+0.52%-strained Si with As doping of 1.2 × 10¹⁵ cm⁻³ / VASP (PBEsol) (remark: the next with an even envelope) / energy gap to the next level 3.80 meV
silicon doped with 4×10¹³ cm⁻³ of aluminum at a strain of +0.6% / effective-mass theory with HSE06 parameters and dopant level (remark: the next with an even envelope) / energy gap to the next level 30.8 meV
Si with 3×10¹³ cm⁻³ Ga at +0.3% strain / effective-mass theory with HSE06 parameters and dopant level (remark: the next with an even envelope) / energy gap to the next level 21.7 meV
InP with 1×10¹⁵ cm⁻³ Cd / VASP (r2SCAN) (remark: the next with an even envelope) / energy gap to the next level 0 meV
−0.55%-strained Si with [B] = 3 × 10¹⁴ cm⁻³ / effective-mass theory with HSE06 parameters and dopant level (remark: the next with an even envelope) / energy gap to the next level 15.8 meV
GaP doped with magnesium to 5×10¹⁶ cm⁻³ and strained by +0.52% / VASP (r2SCAN) (remark: the next with an even envelope) / energy gap to the next level 30.0 meV
strained GaAs:Ge with N_Ge = 2×10¹³ cm⁻³ and ε = +0.48% / VASP (r2SCAN) (remark: the next with an even envelope) / energy gap to the next level 19.3 meV
SiC doped with phosphorus to 3×10¹⁶ cm⁻³ and strained by +0.6% / effective-mass theory with HSE06 parameters and dopant level (remark: the next with an even envelope) / energy gap to the next level 31.8 meV
Bi-doped Si (5×10¹⁶ cm⁻³) under a strain of −0.2% / VASP (r2SCAN) (remark: the next with an even envelope) / energy gap to the next level 20.8 meV
GaP doped with cadmium to 8×10¹⁶ cm⁻³ and strained by +0.5% / VASP (r2SCAN) (remark: the next with an even envelope) / energy gap to the next level 29.0 meV